Calculated properties

NaUI4 (space group C2/m) by r²SCAN+rVV10 -> exfoliation energy 10.1 meV/Å², exfoliation energy 59 meV/atom, exfoliation energy from a better stacking 10.7 meV/Å², layer ionisation energy 4.89 eV